Computed values

monoclinic HfO2 (No. 14), La_Hf–C_O center, charge 0, spin 1/2, on the O site with 4 Hf at a mean 2.20 Å, about C1 symmetry, nucleus: O with 4 Hf at 2.20 to 2.22 Å, 2.7 Å from the atom with the most spin
functional: HSE
isotropic ¹⁷O hyperfine constant A_iso: -5.58 MHz
A_dip(¹⁷O) (A∥ = A_iso + 2A_dip): -2.33 MHz
¹⁷O quadrupole coupling constant: 0.70 MHz
EFG asymmetry parameter η: 0.89
local spin population from Voronoi analysis: 0.013 electrons
s-orbital spin population in the atom's PAW sphere: 0.001 electrons